DFT results

DFT-r2SCAN gives monoclinic Co2Rh3 [C2/m] a volume per atom of 12.9 Å³ per atom. DFT-r2SCAN predicts that monoclinic VRh8Ga2 [C2/m] has a volume per atom of 13.7 Å³ per atom. DFT-r2SCAN gives monoclinic Mg17PdGa11 [Cm] a volume per atom of 18.9 Å³ per atom. r²SCAN+U+rVV10 gives monoclinic MoSBr3 [C2/c] a volume per atom of 27.1 Å³ per atom. DFT-r2SCAN predicts that orthorhombic Y3Rh3In2Sn [Amm2] has a volume per atom of 21.1 Å³ per atom. r²SCAN+U+rVV10 gives LiCo2Cl6 [C2/c] a volume per atom of 22.7 Å³ per atom. DFT-r2SCAN gives orthorhombic Ta2Rh5Ga [Pbam] a volume per atom of 14.5 Å³ per atom. DFT-r2SCAN predicts that tetragonal BaCrCuAs2 [I-4m2] has a volume per atom of 22.1 Å³ per atom.